- HgSnS2 (space group C2): PBEsol lattice parameter a 6.776 Å, b 4.422 Å, unit cell dimension c 6.508 Å, density 6.713 g/cm³, average distance from each atom to its closest neighbor 2.559 Å, conventional-cell β 103.4 °
- PtCoY2B (space group P4/mmm), +1.5% (110) biaxial strain: r²SCAN lattice parameter a 5.026 Å, unit cell dimension c 3.706 Å, density 7.855 g/cm³, average distance from each atom to its closest neighbor 2.371 Å, shortest Pt–neighbor distance in the first coordination shell 3.122 Å, distance from Pt to its farthest first-shell neighbor 3.122 Å